DFT results

r2SCAN predicts that Hf₅NbRh₄ [P4/mmm] has a reflectance (λ = 450 nm) of 40 %, a reflectance (λ = 550 nm) of 49 %, a reflectance (λ = 633 nm) of 59 % and a reflectance (λ = 650 nm) of 61 %.

r2SCAN gives Hf₂Ni₁₂P₇ [P-6] a ρλ product along the least favorable axis of 60.9 ×10⁻¹⁶ Ω m².

r2SCAN predicts that Zn₄Al [I4/m] has an unscreened plasma energy of the conduction electrons of 11.30 eV, a minimum unscreened ħω_p over polarizations of 11.09 eV, a first (lowest) plasmon energy of 13.27 eV, a −ε′/ε″ (633 nm) of 7.1, a fraction of incident sunlight absorbed by an opaque specimen of 9 % and a daylight transmission at 10 nm thickness of 26 %.

r2SCAN gives Y6ZnSe2S3 [C2/m] an Y 4d PDOS per atom integrated over occupied states of 2.2, a Zn 3d PDOS per atom integrated over occupied states of 9.9, a barycentre of the filled part of the Zn 3d band referenced to the Fermi energy of -7.28 eV, a Se 4p PDOS per atom integrated over occupied states of 4.6, a barycentre of the filled part of the Se 4p band referenced to the Fermi energy of -4.85 eV and a S 3p PDOS per atom integrated over occupied states of 4.7.